Calculated properties

formula	system	functional	remark	shortest adsorbate–surface Ni–Mo distance [angstrom]	shortest adsorbate–surface C–Mo distance [angstrom]	shortest adsorbate–surface H–Mo distance [angstrom]	maximum change in Ni–C bond length upon adsorption [angstrom]	largest C-C bond length change, adsorbed minus free molecule [angstrom]	maximum change in C–H bond length upon adsorption [angstrom]
NiCp2 adsorbed on bare Mo(110)	coverage 0.89 per nm², intact	r2SCAN+rVV10	partly dissociated, with a bond stretched by over 18%; at best metastable, as a reacted form is lower in r2SCAN+rVV10	2.44	2.19	2.08	1.060	0.080	0.052